Simulation summary

| Crystal | Symmetry | Method | ρ_calc [g/cm³] | Signed distance to the hull of all other phases (positive above) [meV atom⁻¹] | E_coh [eV/atom] |
|---|---|---|---|---|---|
| tetragonal Cs2SrI6 | P4/mnc | GGA-PBE | 3.27 | 205 | 2.32 |